Q: What does DFT-r2SCAN give for NbP (P6₃/mmc) (started as NiAs type) (remark: doubtful: it includes the strain energy of another functional's geometry)?
A: The ΔE relative to I41md is 70.15 meV atom⁻¹.